Formula	Symmetry	Case	Theory	Computed band gap E_g [eV]
orthorhombic Mg2GeZnO4	Amm2, No. 38	-	hybrid DFT (HSE06)	2.20
rhombohedral Ge2As2STe4	R3m, No. 160	biaxially strained by -1% in the (0001) plane	DFT (LDA)	0.24